First-principles data

At the r²SCAN+rVV10 level, rhenium cluster (n = 5) on a bare NiAl(110) substrate (adsorbed without reacting with the surface) (remark: this method missed its lab check; the program warned about an electronic state) shows an E(heaped or upright) − E(flat-lying) of -0.27 eV.
According to harmonic transition-state theory on RPBE//rev-vdW-DF2, the loss of one O atom from adsorbed O3 to the Ir(211) surface, leaving O2* and O*, at an oxygen precoverage of 9.1 atoms per nm² (surface cell area 1.09 nm²) (remark: the layer has a lower arrangement that the search missed; the layer rearranges into a higher form than its reference, and a lower one may exist; the search may have missed a lower arrangement of the layer; any barrier to entering the layer is left out; no saddle, as the path falls straight to the products) has a log10 of the probability of reaction per impinging gas molecule at 300 °C, provided the layer does not block it of -6.1.
According to rev-vdW-DF2, the reaction Zr(N(CH3)2)2* + H* → Zr(N(CH3)2)* + HN(CH3)2* on Al-terminated D023-ZrAl3(110) (remark: this method puts whole depositions too far uphill) has a reaction energy at infinite separation of the adsorbed species of 0.66 eV.
At the rev-vdW-DF2 level, the reaction N2H4* → 2 NH2* on Ru(0001) precovered with 1.9 (MeCp) per nm² (1.59 nm² cell) (remark: this method missed its lab check on clean surfaces' barriers; the clean surface's cell may differ in width) shows a change in apparent activation energy relative to the clean surface, both measured from the gas phase of 0.59 eV.
According to r²SCAN+rVV10, germanium-site bismuth (Bi_{Ge}) in Ge4SSe3 in #2 (ordered alloy, Wyckoff 2i, site coordination 1 S + 2 Se, d_avg = 2.53 Å) has a shortest Bi–S bond length, q = +1 of 2.64 Å, an off-center distance of the Bi dopant, charge state +1 of 0.19 Å, a shortest Bi–Se bond length, q = -1 of 2.85 Å and an off-center distance of the Bi dopant, charge state -1 of 0.54 Å.
At the HSE level, the boron–scandium complex (B_{C}–Sc_{Si}) in 4H-silicon carbide (4H polytype, charge -1, spin 1/2, on the hexagonal site of C and the quasi-cubic site of Si, about Cs symmetry, nucleus: C with 4 Si at 1.87 to 1.89 Å, 2.97 Å from the atom with the most spin, mean of 2 alike) shows a ¹³C hyperfine tensor eigenvalue with the smallest absolute value of 5.49 MHz, a middle principal component of the carbon-13 HFC tensor (ordered by magnitude) of 5.68 MHz, a largest-magnitude principal value of the ¹³C hyperfine tensor of 11.0 MHz and a core-polarization contribution to the ¹³C isotropic hyperfine coupling constant of -1.34 MHz.
At the PBEsol ΔSCF on r²SCAN+rVV10 geometries level, a surface O atom (bonded to H and Si, and to Co of the adsorbate; level with the adsorbate-free surface's top heavy atom) beside the adsorbed product of the step O-H* + Co(iPr-amd)2 → O-Co(iPr-amd)* + HiPr-amd (iPr-amd = N,N'-diisopropylacetamidinato) on SiO2(101) (α-cristobalite, single SiOH: 4.9 nm⁻²) (adsorbed at a surface density of 0.61 × 10¹⁴ per cm²) (remark: its lab check passed, but had no case like this; the product may have lower forms) shows an E_B(O 1s) (adsorbate-free surface E_vac = 0, calibrated to one experimental line) of 538.96 eV and an O 1s binding energy shift relative to the substrate peak of 1.02 eV.
At the LC-ωPBE-D3(BJ)/SMD//B3LYP-D4 level, Si cluster model SiH(SiH3)2-H undergoing Si-H oxidation by aqueous HO2⁻ (4 additional explicit water molecules, 1 M etchant, stepwise oxidation) (remark: this method missed its lab check) shows a ΔG‡ at 25 °C (maximum rise in G from the reactants or any prior minimum) of 105.8 kJ/mol and a decadic logarithm of the Eyring–Polanyi rate per bond in s⁻¹ at 25 °C with etchant at 1 mol dm⁻³ of -5.7.
According to HISS, aluminum-site carbon (C_{Al}) in wurtzite aluminum nitride (spin-polarized, total moment 0 μB at charge state +1 and 1 μB at charge state 0) (remark: this method missed its lab check) has a trap level E_t − E_v (1+/0) of 4.25 eV and a trap depth E_c − E_t (1+/0) of 2.36 eV.
According to rev-vdW-DF2, Ta(CH3)2(NH)* on the N-terminated ε-TaN(10-11) surface has a smallest bond length between Ta of the adsorbate and N of the surface of 2.12 Å, a shortest adsorbate-surface Ta-Ta bond length of 2.77 Å, a smallest bond length between C of the adsorbate and Ta of the surface of 2.45 Å, a smallest bond length between H of the adsorbate and Ta of the surface of 2.13 Å, a smallest bond length between N of the adsorbate and Ta of the surface of 2.16 Å and a longest intra-adsorbate Ta-C bond length of 2.22 Å.
At the HSE06 ΔSCF on r²SCAN+rVV10 geometries level, a Mg atom (bonded to 3 O of the surface) of the adsorbed product of the step O-H* + O-Mg(C5H5)* → (O)2Mg* + CpH (earlier: MgCp2 binds at O-H and loses Cp as CpH) on hydroxylated α-Al2O3(0001) surface with 15.3 bridging OH groups per nm² (adsorbed at a surface density of 0.73 × 10¹⁴ per cm²) (remark: its lab check passed, but had no case like this; its calibration, in a metal, may not carry over; the product may have lower forms) shows an E_B(Mg 2p3/2) (adsorbate-free surface E_vac = 0, calibrated to one experimental line) of 54.07 eV.
At the transition-state theory with Eckart tunneling on PW6B95-D3(BJ)//ωB97X-D3(BJ) level, the ligand redistribution TaHF4(g) + SiH4(g) → TaH2F3(g) + SiH3F(g) (remark: not checked against measurements) shows a log10 rate constant (cm3 molecule-1 s-1, 100 °C, high-P limit) of -24.4, a log10 rate constant (cm3 molecule-1 s-1, 200 °C, high-P limit) of -22.1, a log10 rate constant (cm3 molecule-1 s-1, 300 °C, high-P limit) of -20.5 and a log10 rate constant (cm3 molecule-1 s-1, 400 °C, high-P limit) of -19.4.
According to PBEsol on HSE06 geometries, Al on La's site next to Ge on La's site in hexagonal La2O3 in P-3m1 (charge 0, spin 1/2, about C1 symmetry, nucleus: La with 7 O at 2.38 to 2.80 Å, 5.42 Å from the atom with the most spin) (remark: this charge is never the stable one; the isotropic part lacks core polarization) has an isotropic hyperfine constant a_iso of ¹³⁹La of 23.5 MHz and a b(¹³⁹La) (A∥ = a_iso + 2b) of 3.33 MHz.
According to PW6B95-D3(BJ)//ωB97X-D3(BJ), the protolysis reaction Co(CH2CHCH2)(CO)3(g) + HN(CH3)2(g) → Co(N(CH3)2)(CO)3(g) + CH3CHCH2(g) (remark: the same calculation in ωB97M-V missed its lab check on activation energies) has an activation enthalpy at 298 K relative to the separated reactants on the singlet surface of 100.6 kJ/mol.
According to rev-vdW-DF2 on r²SCAN+rVV10 geometries, a free-standing graphene sheet with one F atom on it and a V_6 pore (one missing hexagon) whose 6 edge atoms are replaced by N (position: landing site) has a total m_spin of 0.00 μ_B.
According to r²SCAN+rVV10, a Si dangling bond (backed by three Si) near the interface of HfO2/SiO2 on Si(001) (0.6 Å into the Si from interface 4, the lower (001) face of Si against SiO2, total charge 0, reaction: Si• + HF → Si-F + H) (remark: one path at one site in one model; not checked against measurements) has an energy of the separated products relative to the separated reactants of 0.42 eV.